We ran LDA on r2SCAN+rVV10 geometries on a vacancy of O at the 180° domain wall on (100) in polar orthorhombic (Pca21) HfO2 (with the tetragonal pattern kept and the polar layers in register, charge +2, defect at (0.25, 0.25, 0.25) of the non-polar parent's cell, 4-fold O site, one defect per 51 Å² of wall, wall moving with oxygen staying in its cation tetrahedron) (remark: not checked against measurements; the fixed cell favours places midway through a step; depends on the cell's width; uncorrected for its images' field, which can attract the wall) and found that its easier-direction activation barrier for a domain-wall step across the defect is 0.007 eV, its activation energy for the domain wall to step through the defect (harder direction) is 0.183 eV, its overall migration barrier of the domain wall past the defect in the easier direction is 0.609 eV and its largest overall uphill energy for the domain wall to get past the defect, harder of the two directions is 0.618 eV.

We ran r2SCAN+rVV10 on wurtzite AlN with Ca on 8.33% of the cation sites and Ti on 8.33% of the cation sites ((0001) film at -2% biaxial strain, one quasi-random Al40Ca4Ti4N48 cell) and found that its effective coordination of Al atoms is 3.9, its average bond distance of Al to its bonded neighbors is 1.879 Å, its effective coordination of Ca atoms is 4.0, its average bond distance of Ca to its bonded neighbors is 2.220 Å, its effective coordination of Ti atoms is 4.0 and its average bond distance of Ti to its bonded neighbors is 1.922 Å.

When aqueous [Ga(C5HF6O2)(H2O)4]²⁺ (octahedral, singlet, ligand bound by 2 carbonyl O; ligand, in any protonation state: hexafluoroacetylacetonate) is calculated with B3LYP-D4/C-PCM with no outer waters, the internuclear distance between the most positively charged H and the O bonded to it is 0.975 Å, the ZPVE is 441.2 kJ/mol and the Ga coordination number is 6.

When a slab model of the tetragonal Hf0.5Zr0.5O2 (112) surface (P42/nmc, free-standing, 12 cation layers) (Miller indices referred to a 3.6 × 3.6 × 5.2 Å cell, alternating Hf and Zr planes, clean surface) is calculated with r2SCAN+rVV10 (remark: not checked against measurements; it may have no barrier to the lower form; only metastable), the interlayer spacing between cation layers 1 and 2 (numbered from the surface, averaged over both faces) is 1.498 Å, the interlayer spacing between cation layers 2 and 3 (numbered from the surface, averaged over both faces) is 2.042 Å, the interlayer spacing between cation layers 3 and 4 (numbered from the surface, averaged over both faces) is 1.765 Å, the interlayer spacing between cation layers 4 and 5 (numbered from the surface, averaged over both faces) is 1.830 Å, the interlayer spacing between cation layers 5 and 6 (numbered from the surface, averaged over both faces) is 1.813 Å and the interlayer spacing between cation layers 6 and 7 (numbered from the surface, averaged over both faces) is 1.809 Å.

When an S atom (bonded to H and C, and to Cu of the surface) of intact adsorbed MeSH on pristine Cu(111) (at a coverage of 1.14/nm²) is calculated with r2SCAN ΔSCF on r2SCAN+rVV10 geometries (remark: not checked against measurements), the core-level S 2p3/2 binding-energy shift (relative to S bonded to H and C in gaseous MeSH, after adding the adsorbate-free surface's work function) is -0.83 eV, the initial-state part of the S 2p3/2 shift (relative to S bonded to H and C in gaseous MeSH, after adding the adsorbate-free surface's work function) is 2.22 eV and the final-state (screening) part of the S 2p3/2 shift (relative to S bonded to H and C in gaseous MeSH, after adding the adsorbate-free surface's work function) is -3.05 eV.

We ran HSE06 on r2SCAN geometries on an O atom (neighbours Ga at 1.80 Å (which has 3 O), Ga at 2.04 Å (5 O), Ga at 2.09 Å (5 O); 2.95 Å from the defect) at an O vacancy (charge +1; the missing O was bonded to 3 Ga and 1 Zn; nearest metals Ga at 1.6 Å, Ga at 1.9 Å, Zn at 2.6 Å, Ga at 2.8 Å and Ga at 3.6 Å) in amorphous gallium zinc oxide with an atomic Ga:Zn ratio of 5:1 (remark: not checked against measurements; a learned potential made the glass; this form is never the stable one in HSE06) and found that its ¹⁷O a_iso is -32.3 MHz, its ¹⁷O hyperfine tensor eigenvalue closest to zero is -10.0 MHz, its principal value of A(¹⁷O) with the second-largest magnitude is -10.8 MHz and its largest-magnitude ¹⁷O A-tensor principal component is -76.1 MHz.

We ran rev-vdW-DF2//r2SCAN+rVV10 on H2S adsorbed on Si0.5Ge0.5(100), with OH on each dimer's Si and H on its Ge, on alternate sides of the row (coverage 0.82 per nm², intact) (remark: not checked against measurements; one random arrangement of the alloy) and found that its Ead (negative values indicate attraction to the surface) is -0.43 eV.

When CH3OH adsorbed on Co/Si-terminated CoSi(100) is calculated with r2SCAN+rVV10//rev-vdW-DF2 (remark: the same calculation in rev-vdW-DF2 missed its lab check on binding energies; the slab's lower magnetic state isn't used), the Gibbs adsorption energy within the harmonic approximation at 200 °C and 10 Pa is 0.21 eV, the Gibbs adsorption energy within the harmonic approximation at 300 °C and 10 Pa is 0.45 eV and the Gibbs adsorption energy within the harmonic approximation at 400 °C and 10 Pa is 0.68 eV.

When the initial uptake of MoO2Cl2 after the inhibitor (dimethylamino)trimethylsilane (100 Pa; a full layer wherever it stays) on clean Pt(111) compared with amorphous HfO2 with an OH density of 6.7 nm⁻² (partial pressure of the precursor: 10 Pa) is calculated with transition-state theory on optB88-vdW//r2SCAN+rVV10 (no better than guessing on published processes) (remark: r2SCAN+rVV10 missed its lab check on sticking probabilities; first steps on ideal surfaces, not a film's selectivity; one patch of a glass that a learned potential made; the limits are for a further step that takes 1 s or no time; this approach missed its lab check on selectivity; uptake on Pt(111) may be too high), the lower limit of log10 of the uptake-rate ratio Pt(111)/HfO2 at 250 °C is -7.6 and the upper bound for the uptake rate on Pt(111) relative to that on HfO2, as log10, at 250 °C is 2.3.

When a Mo atom occupying a Zr lattice site (Mo_Zr) in monoclinic ZrO2 (spin state with total moment 2 μB for defect charge 0 and 3 μB for defect charge -1) is calculated with DD-r2SCAN, the generalised configuration coordinate offset ΔQ between the 0 and -1 charge states is 2.96 amu^½ Å and the maximum atomic displacement between charge states 0 and -1 is 0.32 Å.

We ran HSE06 on r2SCAN geometries on an In atom (bonded to 5 O and 1 H; to 5 O without the defect; 2.35 Å from the defect) at an O vacancy holding two H (charge +2; as one H on metal and a hydroxyl; the missing O was bonded to 4 In; nearest metals In at 1.9 Å, In at 2.2 Å, In at 2.3 Å, In at 2.3 Å and Zn at 3.5 Å) in amorphous In-Zn oxide (In:Zn = 1:1) (remark: such values missed their lab check, which had only other elements; a learned potential made the glass) and found that its ¹¹⁵In quadrupolar coupling constant C_Q is 171 MHz.

When the As–vacancy complex (As_Si–Vac_O) in alpha-quartz SiO2 (lowest-energy configuration for each charge state) is calculated with HSEsol (remark: the supercell may bias an open shell's anisotropy; not checked against measurements), the rate of change of formation energy with (001) in-plane biaxial tensile strain at charge 0 is 18 meV/%, the rate of change of the formation energy with uniaxial-stress tensile strain along [100], q = 0, lowest value over orientations is 1 meV/% and the strain derivative of the defect formation energy for uniaxial stress along [100] (tensile strain positive), charge state 0, maximum over defect orientations is 15 meV/%.